Computed values

FeNb2S6 [No. 12], free-standing 2D crystal, 1-layer slab by SOGGA → electron work function 5.6 eV
HfMoSi [P-62m], (10-10) surface, 6.1 Å film by TASK → electron work function 3.6 eV